DFT results

AgPb2IrO6 [R3, rhombohedral]; DFT (r2SCAN); field gradient Vzz (Ag): 5.52 ×10²¹ V/m²; field gradient's asymmetry (Ag): 0.00
Ba5InSi2 [I4/mcm, tetragonal]; DFT (r2SCAN); site moments (In): 0.43 μB
Nb12ZnIn3 [Pmmm, orthorhombic]; DFT (r2SCAN); nearest neighbours (Nb–Nb): 2.52 Å; nearest neighbours (Nb–Zn): 2.87 Å; nearest neighbours (Nb–In): 2.93 Å
cubic molybdenum hexafluoride [Im-3m, cubic]; r2SCAN+rVV10; calculated least direct gap: 4.81 eV